DFT results

As measured, VH0.5 (alloy) has a bulk modulus of 193.5 GPa (298 K, DAC XRD compression).
Q: What does GGA-PBEsol give for V2H (C222)?
A: The incompressibility is 201 GPa.

Task: estimate the r2SCAN+U result for Lu3BiMo2O12 (lutetium bismuth molybdenum oxide) (No. 13).
Answer: incompressibility 166 GPa

Task: estimate the r2SCAN+rVV10 result for LiPtSbS3 (No. 19).
Answer: incompressibility 39 GPa

Q: What does r2SCAN meta-GGA give for Ti3Cu2O (P4132)?
A: The incompressibility is 164 GPa.